Relaxed structures from a DFT study of N on Si's site next to Sn on Si's site in Si (Fd-3m)

They can include metastable forms and reference structures, such as a clean host or a free molecule. Learned potentials proposed many of the starting structures, and made any amorphous part.

A periodic cell (NSi214Sn, charge -1), relaxed in HSE06:
216
Lattice="16.3327 0 0 0 0 16.3327 0 -16.3327 0" pbc="T T T"
Si 0.674 -15.652 0.68
Si 6.099 -15.659 0.664
Si 11.56 -15.647 0.697
Si 3.395 -12.943 0.671
Si 8.84 -12.932 0.687
Si 14.286 -12.922 0.697
Si 0.677 -10.218 0.67
Si 6.122 -10.211 0.677
Si 11.571 -10.201 0.687
Si 3.404 -7.493 0.669
Si 8.85 -7.483 0.677
Si 14.298 -7.46 0.664
Si 0.679 -4.758 0.673
Si 6.132 -4.765 0.669
Si 11.582 -4.756 0.671
Si 3.397 -2.04 0.673
Si 8.857 -2.038 0.67
Si 14.291 -2.035 0.68
Si 4.755 -14.297 2.042
Si 15.649 -14.293 2.049
Si 2.035 -11.576 2.034
Si 7.482 -11.57 2.046
Si 4.762 -8.85 2.038
Si 15.648 -8.861 2.027
Si 10.209 -8.843 2.046
Si 2.041 -6.132 2.027
Si 7.489 -6.124 2.038
Si 12.936 -6.115 2.042
Si 4.771 -3.402 2.027
Si 10.215 -3.396 2.034
Si 15.652 -3.399 2.041
Si 2.038 -0.68 2.041
Si 7.5 -0.676 2.028
Si 12.932 -0.677 2.049
Si 10.204 -14.289 2.06
Si 12.928 -11.565 2.06
Si 3.398 -15.657 3.409
Si 8.863 -15.659 3.429
Si 14.299 -15.66 3.42
Si 0.679 -12.929 3.405
Si 6.125 -12.94 3.403
Si 11.577 -12.938 3.425
Si 3.404 -10.22 3.396
Si 8.85 -10.211 3.406
Si 14.298 -10.224 3.429
Si 0.683 -7.51 3.379
Si 6.129 -7.49 3.398
Si 11.579 -7.486 3.403
Si 3.409 -4.77 3.385
Si 8.859 -4.765 3.396
Si 14.296 -4.759 3.409
Si 0.681 -2.042 3.407
Si 6.149 -2.044 3.379
Si 11.568 -2.04 3.405
Si 15.663 -6.152 4.736
Si 2.053 -3.414 4.749
Si 4.791 -0.691 4.737
Si 2.03 -14.287 4.765
Si 7.486 -14.297 4.773
Si 12.943 -14.304 4.795
Si 4.764 -11.578 4.763
Si 10.211 -11.572 4.773
Si 15.648 -11.613 4.81
Si 2.041 -8.862 4.756
Si 7.489 -8.85 4.765
Si 12.936 -8.847 4.773
Si 4.769 -6.13 4.759
Si 10.217 -6.125 4.763
Si 7.501 -3.402 4.756
Si 12.926 -3.391 4.765
Si 10.252 -0.676 4.81
Si 15.659 -0.688 4.786
Si 0.699 -15.656 6.139
Si 6.118 -15.657 6.129
Si 3.401 -12.935 6.126
Si 8.856 -12.943 6.133
Si 0.679 -10.215 6.13
Si 6.132 -10.22 6.123
Si 11.582 -10.217 6.133
Si 3.409 -7.503 6.118
Si 8.859 -7.493 6.123
Si 14.296 -7.479 6.129
Si 0.697 -4.804 6.084
Si 6.142 -4.77 6.118
Si 11.574 -4.762 6.127
Si 3.443 -2.058 6.084
Si 14.295 -2.06 6.139
Si 8.855 -2.04 6.13
Si 11.651 -15.671 6.211
Si 14.31 -13.012 6.211
Si 15.646 -3.484 7.405
Si 2.122 -0.674 7.405
Si 4.762 -14.287 7.497
Si 10.225 -14.3 7.499
Si 2.038 -11.577 7.489
Si 7.494 -11.576 7.492
Si 12.939 -11.586 7.499
Si 4.771 -8.862 7.486
Si 10.215 -8.855 7.492
Si 15.652 -8.847 7.49
Si 2.053 -6.139 7.474
Si 7.501 -6.132 7.486
Si 12.926 -6.123 7.497
Si 4.778 -3.414 7.474
Si 10.216 -3.399 7.489
Si 7.486 -0.68 7.49
Si 15.662 -14.416 7.626
Si 13.055 -0.691 7.626
Si 3.388 -15.656 8.828
Si 6.122 -12.929 8.848
Si 3.397 -10.215 8.849
Si 0.681 -7.481 8.846
Si 6.149 -7.51 8.844
Si 11.568 -7.483 8.848
Si 3.443 -4.804 8.831
Si 8.855 -4.758 8.849
Si 14.295 -4.749 8.828
Si 6.12 -2.042 8.846
Si 8.847 -15.652 8.854
Si 0.675 -12.936 8.853
Si 11.573 -12.934 8.862
Si 8.857 -10.218 8.851
Si 14.291 -10.208 8.854
Si 11.575 -2.036 8.853
Sn 0.54 -1.901 8.988
Si 14.411 -15.772 9.211
Si 1.902 -14.416 10.198
Si 7.478 -14.293 10.211
Si 12.92 -14.281 10.248
Si 4.717 -11.613 10.212
Si 10.211 -11.572 10.219
Si 15.641 -11.575 10.219
Si 7.5 -8.861 10.212
Si 2.038 -8.847 10.208
Si 12.932 -8.839 10.211
Si 4.791 -6.152 10.197
Si 10.252 -6.078 10.212
Si 15.659 -6.102 10.201
Si 2.123 -3.484 10.214
Si 7.486 -3.399 10.208
Si 13.056 -3.263 10.198
Si 4.741 -0.688 10.201
Si 10.214 -0.669 10.219
N 15.146 -0.174 10.714
Si 0.316 -15.772 11.449
Si 14.412 -1.677 11.448
Si 3.316 -13.012 11.55
Si 11.651 -4.677 11.55
Si 6.108 -15.66 11.561
Si 11.541 -15.622 11.599
Si 8.83 -12.922 11.574
Si 14.26 -12.902 11.6
Si 0.674 -10.208 11.569
Si 6.099 -10.224 11.562
Si 11.561 -10.191 11.574
Si 3.398 -7.479 11.564
Si 8.863 -7.46 11.562
Si 14.299 -7.469 11.561
Si 6.118 -4.759 11.564
Si 0.699 -4.749 11.565
Si 3.388 -2.06 11.565
Si 8.847 -2.035 11.569
Si 15.662 -3.263 12.804
Si 1.902 -0.691 12.805
Si 4.733 -14.304 12.917
Si 10.179 -14.272 12.949
Si 15.612 -14.281 12.94
Si 2.028 -11.586 12.921
Si 7.467 -11.565 12.932
Si 12.911 -11.54 12.949
Si 4.755 -8.847 12.924
Si 10.204 -8.828 12.932
Si 15.649 -8.839 12.928
Si 2.03 -6.123 12.934
Si 7.486 -6.115 12.924
Si 12.943 -6.094 12.917
Si 4.762 -3.391 12.934
Si 10.225 -3.389 12.921
Si 7.478 -0.677 12.928
Si 12.92 -0.641 12.94
Si 3.316 -15.671 14.209
Si 14.31 -4.677 14.209
Si 8.83 -15.647 14.3
Si 14.26 -15.622 14.319
Si 0.665 -12.934 14.287
Si 6.102 -12.938 14.283
Si 11.557 -12.918 14.303
Si 3.395 -10.217 14.278
Si 8.84 -10.201 14.289
Si 14.286 -10.191 14.299
Si 0.679 -7.483 14.292
Si 6.125 -7.486 14.281
Si 11.577 -7.463 14.283
Si 3.401 -4.762 14.286
Si 8.856 -4.756 14.278
Si 0.674 -2.036 14.285
Si 6.122 -2.04 14.292
Si 11.573 -2.026 14.287
Si 2.028 -14.3 15.635
Si 4.754 -11.572 15.649
Si 15.64 -11.572 15.649
Si 2.035 -8.855 15.645
Si 4.764 -6.125 15.643
Si 10.211 -6.115 15.649
Si 15.648 -6.078 15.608
Si 2.038 -3.399 15.644
Si 7.494 -3.396 15.645
Si 12.939 -3.389 15.635
Si 4.717 -0.676 15.608
Si 10.211 -0.669 15.649
Si 15.641 -0.669 15.646
Si 7.467 -14.289 15.656
Si 12.911 -14.272 15.681
Si 10.198 -11.559 15.662
Si 7.482 -8.843 15.651
Si 12.928 -8.828 15.656

A periodic cell (NSi214Sn, charge +1), relaxed in HSE06:
216
Lattice="16.3327 0 0 0 0 16.3327 0 -16.3327 0" pbc="T T T"
Si 6.106 -15.652 0.667
Si 0.675 -15.65 0.68
Si 11.566 -15.648 0.684
Si 3.396 -12.933 0.674
Si 8.842 -12.929 0.685
Si 14.288 -12.926 0.684
Si 0.674 -10.222 0.666
Si 6.122 -10.207 0.681
Si 11.568 -10.203 0.685
Si 3.4 -7.488 0.681
Si 8.846 -7.483 0.681
Si 14.291 -7.467 0.667
Si 0.676 -4.76 0.679
Si 6.127 -4.761 0.681
Si 11.572 -4.757 0.674
Si 3.399 -2.037 0.679
Si 8.861 -2.034 0.666
Si 14.289 -2.036 0.68
Si 4.76 -14.29 2.039
Si 10.207 -14.29 2.049
Si 15.649 -14.288 2.043
Si 2.038 -11.564 2.033
Si 7.483 -11.567 2.044
Si 12.929 -11.567 2.049
Si 15.647 -8.853 2.034
Si 4.762 -8.845 2.043
Si 10.206 -8.844 2.044
Si 2.037 -6.124 2.04
Si 7.484 -6.123 2.043
Si 12.929 -6.12 2.039
Si 4.763 -3.398 2.04
Si 10.203 -3.398 2.033
Si 15.648 -3.399 2.04
Si 2.039 -0.676 2.04
Si 7.493 -0.675 2.034
Si 12.928 -0.677 2.043
Si 8.86 -15.652 3.421
Si 14.29 -15.651 3.406
Si 3.398 -15.648 3.403
Si 0.675 -12.915 3.392
Si 6.124 -12.93 3.403
Si 11.572 -12.933 3.413
Si 3.4 -10.206 3.4
Si 8.846 -10.207 3.405
Si 14.291 -10.221 3.421
Si 0.677 -7.488 3.4
Si 6.124 -7.484 3.403
Si 11.57 -7.485 3.403
Si 3.401 -4.761 3.402
Si 8.845 -4.761 3.4
Si 14.287 -4.758 3.403
Si 0.677 -2.038 3.399
Si 6.127 -2.037 3.4
Si 11.554 -2.036 3.392
Si 2.042 -14.26 4.742
Si 12.9 -3.402 4.742
Si 7.488 -14.29 4.767
Si 12.937 -14.297 4.781
Si 4.765 -11.564 4.762
Si 10.208 -11.569 4.767
Si 15.649 -11.6 4.799
Si 2.037 -8.848 4.763
Si 7.484 -8.845 4.765
Si 12.929 -8.848 4.767
Si 4.762 -6.123 4.765
Si 10.203 -6.126 4.762
Si 15.646 -6.123 4.765
Si 2.035 -3.396 4.762
Si 7.487 -3.398 4.763
Si 4.762 -0.674 4.765
Si 10.239 -0.677 4.799
Si 15.652 -0.68 4.765
Si 0.676 -15.61 6.093
Si 6.124 -15.648 6.129
Si 3.404 -12.92 6.123
Si 8.853 -12.933 6.13
Si 0.676 -10.208 6.128
Si 6.127 -10.206 6.127
Si 11.572 -10.214 6.13
Si 3.401 -7.485 6.126
Si 8.845 -7.488 6.127
Si 14.287 -7.485 6.129
Si 0.686 -4.76 6.128
Si 6.125 -4.761 6.126
Si 11.559 -4.765 6.123
Si 3.399 -2.046 6.128
Si 8.848 -2.037 6.128
Si 14.249 -2.037 6.093
Si 11.626 -15.654 6.187
Si 14.293 -12.987 6.187
Si 15.52 -3.463 7.425
Si 2.102 -0.548 7.425
Si 4.784 -14.26 7.485
Si 10.218 -14.296 7.496
Si 2.043 -11.563 7.484
Si 7.494 -11.564 7.489
Si 12.935 -11.578 7.496
Si 10.203 -8.855 7.489
Si 4.763 -8.848 7.49
Si 15.648 -8.847 7.488
Si 2.035 -6.126 7.492
Si 7.487 -6.124 7.49
Si 12.9 -6.145 7.485
Si 4.765 -3.396 7.492
Si 10.202 -3.403 7.484
Si 7.487 -0.676 7.488
Si 15.671 -14.371 7.582
Si 13.01 -0.7 7.582
Si 0.68 -12.92 8.847
Si 0.677 -7.488 8.85
Si 3.399 -4.76 8.841
Si 6.128 -2.038 8.85
Si 11.56 -2.041 8.847
Si 3.434 -15.61 8.851
Si 8.847 -15.65 8.852
Si 11.605 -12.966 8.852
Si 6.135 -12.915 8.852
Si 3.399 -10.208 8.851
Si 8.861 -10.222 8.853
Si 14.289 -10.207 8.852
Si 6.127 -7.488 8.85
Si 11.554 -7.495 8.852
Si 8.848 -4.76 8.851
Si 14.249 -4.795 8.851
Sn 0.568 -1.929 8.959
Si 14.455 -15.816 9.101
Si 1.945 -14.371 10.188
Si 7.484 -14.288 10.211
Si 12.972 -14.333 10.245
Si 4.728 -11.6 10.21
Si 10.231 -11.592 10.214
Si 15.646 -11.569 10.213
Si 7.493 -8.853 10.213
Si 2.039 -8.847 10.212
Si 12.928 -8.845 10.211
Si 4.762 -6.123 10.214
Si 10.239 -6.089 10.21
Si 15.652 -6.123 10.207
Si 7.487 -3.399 10.212
Si 13.01 -3.305 10.188
Si 4.762 -0.68 10.207
Si 10.208 -0.675 10.213
Si 2.102 -3.463 10.34
N 15.518 -0.546 10.341
Si 0.426 -15.816 11.405
Si 14.455 -1.787 11.405
Si 6.121 -15.651 11.569
Si 11.552 -15.637 11.583
Si 3.34 -12.987 11.566
Si 8.843 -12.926 11.572
Si 14.276 -12.913 11.583
Si 0.675 -10.207 11.571
Si 6.106 -10.221 11.568
Si 11.566 -10.203 11.572
Si 3.398 -7.485 11.572
Si 8.86 -7.467 11.568
Si 14.29 -7.481 11.569
Si 0.676 -4.795 11.61
Si 6.124 -4.758 11.572
Si 11.626 -4.701 11.566
Si 3.434 -2.037 11.61
Si 8.847 -2.036 11.571
Si 15.671 -3.305 12.85
Si 1.945 -0.7 12.85
Si 4.746 -14.297 12.923
Si 10.195 -14.278 12.942
Si 15.615 -14.333 12.887
Si 2.031 -11.578 12.925
Si 7.478 -11.567 12.931
Si 12.917 -11.556 12.942
Si 4.76 -8.849 12.931
Si 10.207 -8.838 12.931
Si 15.649 -8.845 12.932
Si 7.488 -6.12 12.931
Si 12.937 -6.107 12.923
Si 10.218 -3.392 12.925
Si 7.484 -0.677 12.932
Si 12.972 -0.643 12.887
Si 2.042 -6.145 12.96
Si 4.785 -3.402 12.96
Si 3.34 -15.654 14.234
Si 14.293 -4.701 14.234
Si 8.843 -15.648 14.294
Si 14.276 -15.637 14.308
Si 0.675 -12.966 14.254
Si 6.113 -12.933 14.287
Si 11.56 -12.921 14.299
Si 3.396 -10.214 14.288
Si 8.842 -10.203 14.291
Si 14.288 -10.203 14.294
Si 0.675 -7.495 14.305
Si 6.124 -7.485 14.29
Si 11.572 -7.474 14.287
Si 3.404 -4.765 14.3
Si 8.853 -4.757 14.288
Si 0.68 -2.041 14.3
Si 6.135 -2.036 14.305
Si 11.605 -2.036 14.254
Si 2.031 -14.296 15.642
Si 15.646 -11.592 15.629
Si 15.649 -6.089 15.621
Si 12.935 -3.392 15.642
Si 4.728 -0.677 15.621
Si 10.231 -0.674 15.629
Si 7.478 -14.29 15.653
Si 12.917 -14.278 15.665
Si 4.76 -11.569 15.651
Si 10.201 -11.562 15.659
Si 2.038 -8.855 15.657
Si 7.483 -8.844 15.654
Si 12.929 -8.838 15.653
Si 4.765 -6.126 15.657
Si 10.208 -6.121 15.651
Si 2.043 -3.403 15.657
Si 7.494 -3.398 15.657
Si 15.647 -0.675 15.651
